First-principles data

r2SCAN meta-GGA gives a Zn atom (bonded to 4 O at 1.95 to 2.08 Å) in a-InGaZnO₄ at a low density of 5.24 g/cm³ (defect-free quenched configuration #1) (remark: such values missed their lab check; a learned potential made the glass) a C_Q (e²qQ/h) of ⁶⁷Zn of -19.5 MHz and a quadrupole asymmetry parameter η of 0.39.